- reaction Sc(Me-amd)Cp2* + H* → Sc(Me-amd)(Cp)* + CpH* on Sc/Si-terminated ScSi(010) (axes c < a < b), Me-amd: N,N'-dimethylacetamidinate: optB88-vdW//rev-vdW-DF2 (remark: the same calculation in rev-vdW-DF2 missed its lab check; an adsorbate's ring lies on the surface, and has nearly left its metal; the path may rise further; only an estimate, as no saddle converged) activation barrier from the separately adsorbed reactants 2.23 eV
- reaction Ni(Me-amd)* + H* → Ni* + HMe-amd* on Al-terminated NiAl(100), HMe-amd: N,N'-dimethylacetamidine, Me-amd: N,N'-dimethylacetamidinate: optB88-vdW//rev-vdW-DF2 (remark: the same calculation in rev-vdW-DF2 missed its lab check) activation barrier from the separately adsorbed reactants 1.51 eV
- reaction Rh(Me-amd)(CO)2* + O* → Rh(CO)2* + CH3NC(CH3)(O)NCH3* on Rh(111) precovered with 10.2 O per nm², 1.57 nm² cell, Me-amd: N,N'-dimethylacetamidinate: rev-vdW-DF2 (remark: this method missed its lab check on clean surfaces' barriers; the barrier may be too high, as the path starts above the reactants' lowest state; DFT didn't follow the whole path) activation barrier from the separately adsorbed reactants 4.61 eV
- cyclo[C(O)CH2CH2CCHCH2CH2CH]* + O* → cyclo[C(O)CCH2CH2CHCCH2CH2]* + OH* on Pt(111): optB88-vdW//rev-vdW-DF2 (remark: the same calculation in rev-vdW-DF2 missed its lab check) activation barrier from the separately adsorbed reactants 1.05 eV
- the reaction Ir(C2H4)2(acac)* + H* → Ir(C2H4)2* + Hacac* on Ir(211) precovered with 5.5 H per nm², 1.82 nm² cell, Hacac: acetylacetone (enol), acac: acetylacetonate: r²SCAN+rVV10//rev-vdW-DF2 (remark: the same calculation in rev-vdW-DF2 missed its lab check on clean surfaces' barriers; the barrier may be too low, as DFT didn't follow the whole path; DFT didn't follow the whole path) activation barrier from the separately adsorbed reactants 0.94 eV
- reaction of adsorbed MoO2Br2 with adsorbed Si to give adsorbed MoO2Br and adsorbed SiBr on Mo(321) pre-covered with 5.4 Si atoms per nm², 1.11 nm² cell: rev-vdW-DF2 (remark: this method missed its lab check on clean surfaces' barriers; it may split as it lands) activation barrier from the separately adsorbed reactants 0.70 eV
- reaction Ta((CH3)3CN)(N(CH3)2)2(NH2)* + H* → Ta((CH3)3CN)(N(CH3)2)(NH2)* + HN(CH3)2* on N-terminated ε-TaN(10-11): RPBE//rev-vdW-DF2 activation barrier from the separately adsorbed reactants 1.81 eV
- reaction Hf(CH3O)(MeCp)2N* + H* → Hf(MeCp)2N* + CH3OH* on Hf/N-terminated HfN(100): rev-vdW-DF2 (remark: this method missed its lab check; a much lower path may exist) activation barrier from the separately adsorbed reactants 2.65 eV